{"compound": "bare Cu2O(111) surface", "system": "ordered monolayer of the carboxylic acid C13H26O2 (R-COOH → RCOO* + H*, R = dodecyl, H* on a surface anion), 3.23 molecules per square nanometre, with 1 in the computational cell", "method": "rev-vdW-DF2", "remark": "this kind of calculation missed its lab check; such tilts were far too large; a non-stoichiometric surface may be more stable; protons moved, so the layer isn't quite the equation's product; includes a rearrangement of the surface", "tilt angle of the tails relative to the surface normal [deg]": 52}
{"compound": "clean monoclinic HfO2(-111)", "system": "ordered monolayer of the alcohol C18H38O (R-OH → RO* + H*, R = octadecyl, H* on a surface anion), 2.29 molecules per square nanometre, with 1 in the computational cell", "method": "rev-vdW-DF2", "remark": "this kind of calculation missed its lab check; such tilts were far too large", "tilt angle of the tails relative to the surface normal [deg]": 66}
{"compound": "(100) face of bare copper", "system": "ordered monolayer of the thiol C11H24OS (R-SH → RS* + ½ H2, R = 11-hydroxyundecyl), 3.94 molecules per square nanometre, with 1 in the computational cell", "method": "rev-vdW-DF2", "remark": "this kind of calculation missed its lab check; without the metal adatoms that real thiolates bind; such tilts were far too large", "tilt angle of the tails relative to the surface normal [deg]": 49}
{"compound": "(0001) face of bare cobalt", "system": "ordered monolayer of the phosphonic acid C11H23O3P (R-PO(OH)2 → RPO3H* + ½ H2, R = undec-10-enyl), 3.17 molecules per square nanometre, with 1 in the computational cell", "method": "rev-vdW-DF2", "remark": "this kind of calculation missed its lab check; such tilts were far too large", "tilt angle of the tails relative to the surface normal [deg]": 58}
{"compound": "bare α-Al2O3(0001)", "system": "ordered monolayer of the thiol C11H24S (R-SH → RS* + H*, R = undecyl, H* on a surface anion), 2.56 molecules per nm², 1 per cell", "method": "rev-vdW-DF2", "remark": "this kind of calculation missed its lab check; such tilts were far too large", "tilt angle of the tails relative to the surface normal [deg]": 62}
{"compound": "(110) face of bare molybdenum", "system": "ordered monolayer of the phosphonic acid C12H27O3P (R-PO(OH)2 → RPO3* + H2, R = dodecyl), 4.77 molecules per square nanometre, with 1 in the computational cell", "method": "rev-vdW-DF2", "remark": "this kind of calculation missed its lab check; such tilts were far too large", "tilt angle of the tails relative to the surface normal [deg]": 34}